Calculated properties

1. CaGe2O5 [Pbam]: SCAN ρ 5.06 g/cm^3; vs experiment: CaGe2O5 (phase not stated): density 4.86 g/cm³
2. ScHf3W2C6 [P3m1]: r²SCAN ρ 12.19 g/cm^3, E_compound − E_competing phases 39 meV atom⁻¹, cohesive energy of the solid 7.78 eV/atom, density of states at the Fermi level 0.28 per eV per atom